1. ZnCdAs8 (P-1): HSE06 (remark: doubtful) calculated band gap 0.30 eV
2. K2HfH6 (P-62m), (10-10) surface plane, slab thickness = 10.9 Å: revTPSS calculated band gap 3.57 eV
3. BaTlSb (P6_3mc): rMS-RPBEl calculated band gap 0.87 eV
4. NiSeO3 (Pnma), (100) surface, 11.7 Å film: BEEF-vdW (remark: not the ground state) calculated band gap 0.46 eV
5. ZrRhCuIn (F-43m), (110) surface plane, slab thickness = 9.1 Å: r2SCAN calculated band gap 0.00 eV
6. SrIn2N2 (P6_3/mmc): HSE06 calculated band gap 1.12 eV
7. Hf5TaC6 (C2/m): HSE06 calculated band gap 0.00 eV
8. W3Pt (Pm-3n): HSE06 calculated band gap 0.00 eV